substitutional S on the O site near the interface of amorphous HfO2 on monolayer WS2, 3.0 Å into the amorphous HfO2 from interface 1, at a site bonded to 3 Hf by TASK (remark: one site in one model; one charge is only metastable; includes a wider rearrangement of the stack; the same calculation in HSE06 missed its lab check) -> transition level above valence band of monolayer WS2 (+1/0) -0.55 eV